{"formula": "the gas-phase protolysis SiCl(CH3)3 + CH3OH → SiCl(CH3)2(OCH3) + CH4", "xc": "transition-state theory with Eckart tunneling on PBE0-D3(BJ)//ωB97X-D3(BJ)", "remark": "the same calculation in ωB97M-V missed its lab check on rates", "log10 k at 100 °C (high-pressure limit, k in cm³ molecule⁻¹ s⁻¹)": -35.6, "log10 k at 200 °C (high-pressure limit, k in cm³ molecule⁻¹ s⁻¹)": -31.2, "log10 k at 300 °C (high-pressure limit, k in cm³ molecule⁻¹ s⁻¹)": -28.3, "log10 k at 400 °C (high-pressure limit, k in cm³ molecule⁻¹ s⁻¹)": -26.2}
{"formula": "RhCl(CO)₂ + NH₃ → RhH(NH₂)Cl(CO)₂ (gas phase, oxidative addition)", "xc": "transition-state theory with Eckart tunneling on PBE0-D3(BJ)//ωB97X-D3(BJ)", "remark": "the same calculation in ωB97M-V missed its lab check on rates; may be far slower at low pressure; the pair may be trapped as a complex", "log10 k at 100 °C (high-pressure limit, k in cm³ molecule⁻¹ s⁻¹)": -21.7, "log10 k at 200 °C (high-pressure limit, k in cm³ molecule⁻¹ s⁻¹)": -20.0, "log10 k at 300 °C (high-pressure limit, k in cm³ molecule⁻¹ s⁻¹)": -18.8, "log10 k at 400 °C (high-pressure limit, k in cm³ molecule⁻¹ s⁻¹)": -18.0}